{"compound": "rhombohedral Co3Al4", "space_group": "R3m, No. 160", "system": "Ni at the Co position (site 3 of 3), x_Ni = 8.33%", "method": "DFT-r2SCAN", "density of states within about 0.4 eV of the Fermi level [states/eV per atom]": 0.535, "spin polarisation near the Fermi level [%]": -41.19, "net spin moment of the cell [μB]": 16.09, "largest spin moment on one atom [μB]": 1.740}
{"compound": "triclinic Ag2Cu4O7F", "space_group": "P1, No. 1", "system": "middle one of the dopant pairs", "method": "r2SCAN+rVV10", "density of states within about 0.4 eV of the Fermi level [states/eV per atom]": 0.434, "interaction energy of the pair (negative for attraction) [eV]": -0.071}